Calculated properties

Li4DyEr3S8 (space group R-3m) by r2SCAN meta-GGA => 5d orbital population per Dy atom (occupied states) 1.9, 5d orbital population per Er atom (occupied states) 1.8, 3p orbital population per S atom (occupied states) 4.9, DOS-weighted average of E − E$_{VBM}$ over occupied S 3p states -1.82 eV
TaMnLaSrO$_{6}$ (space group Pc) by r²SCAN+U => avg. spin mag. moment per Mn (own + induced) 5 μ_B
C14H12N2O (space group P-1) by r²SCAN+rVV10 => average QTAIM atomic volume of C 9.5 Å^3, average QTAIM atomic volume of H 6.5 Å^3, average QTAIM atomic volume of O 14.7 Å^3, average QTAIM atomic volume of N 16.0 Å^3
alpha-MgLiP by r2SCAN meta-GGA => electron band mass 0.32 mₑ
ThKRbCl$_{6}$ (space group P-31c) by r²SCAN+rVV10 shifted to the HSE06 gap => direct absorption onset at α = 1 μm⁻¹ 6.91 eV, calculated E$_{onset}$ − E$_{g}$ 0.17 eV, direct absorption onset at α = 10 μm⁻¹ 6.95 eV, direct absorption coefficient at 589 nm 0.00 per μm, ideal solar cell efficiency for a 0.5 μm thick absorber with direct absorption only 0.0 %
Zn$_{3}$AgPt$_{12}$ (space group P4/mmm) by r2SCAN meta-GGA => ε$_{2}$ at 0.5 eV excluding the intraband (Drude) term 110, ε$_{2}$ at 0.75 eV excluding the intraband (Drude) term 64, ε$_{2}$ at 1 eV excluding the intraband (Drude) term 56, ε$_{2}$ at 1.25 eV excluding the intraband (Drude) term 37, ε$_{2}$ at 1.5 eV excluding the intraband (Drude) term 31, ε$_{2}$ at 2 eV excluding the intraband (Drude) term 22
tungsten diselenide (space group P-6m2) by r²SCAN+rVV10 => electron band mass 0.63 mₑ
terbium iridium iodide (Tb6IrI10) (space group No. 2) by r²SCAN+rVV10 => formation energy per atom -1.50 eV atom⁻¹
RuPbF$_{7}$ (space group P-1) by HSE06 hybrid DFT => calculated energy gap 3.03 eV
Au$_{2}$V$_{2}$Ta (space group I4/mmm) by r2SCAN meta-GGA (remark: With all its spins parallel, the crystal lies 131 meV per spin above this order in r2SCAN, which is far less than in the model. So its spins don't follow the model, and none of these values can be relied on) => avg. spin mag. moment per V (own + induced) 1.77 μ_B
Sm5Rh4 (space group Pnma) by r2SCAN meta-GGA => N(E$_{F}$) 0.42 per eV per atom
LaRhCuGa2 (space group P4/nmm) by r2SCAN meta-GGA => 5d orbital population per La atom (occupied states) 2.0, normalized first moment of the occupied La 5d projected density of states about E$_{F}$ -2.57 eV, 4f orbital population per La atom (occupied states) 0.2, normalized first moment of the occupied La 4f projected density of states about E$_{F}$ -1.73 eV, 4d orbital population per Rh atom (occupied states) 8.4, normalized first moment of the occupied Rh 4d projected density of states about E$_{F}$ -2.44 eV
MnTlLiBr$_{4}$ (space group I-4) by r²SCAN+U+rVV10 => Li–Br nearest-neighbor distance 2.50 angstrom, Mn–Br nearest-neighbor distance 2.55 angstrom, Tl–Br nearest-neighbor distance 3.28 angstrom
ULaNaS$_{4}$ (space group Imma) by r²SCAN+rVV10 => electric field gradient V$_{zz}$ at Na 0.079 ×10²¹ V/m², EFG asymmetry (Na) 0.83, size of the Na NMR quadrupolar coupling C$_{Q}$ 0.198 MHz, highest-frequency Na NQR line 0.110 MHz, electric field gradient V$_{zz}$ at La -8.91 ×10²¹ V/m², EFG asymmetry (La) 0.64
zinc hexafluorosilicate (space group P-31c) by r2SCAN meta-GGA => electric field gradient V$_{zz}$ at Zn -1.51 ×10²¹ V/m², EFG asymmetry (Zn) 0.00, size of the Zn NMR quadrupolar coupling C$_{Q}$ 4.46 MHz, highest-frequency Zn NQR line 1.34 MHz, electric field gradient V$_{zz}$ at Si -0.152 ×10²¹ V/m², EFG asymmetry (Si) 0.00
Cu$_{6}$La$_{2}$CaBa$_{3}$O$_{13}$ (space group Cm) by r2SCAN meta-GGA => valence-band separation E$_{v1}$ − E$_{v2}$ within the VBM spin channel 0.02 eV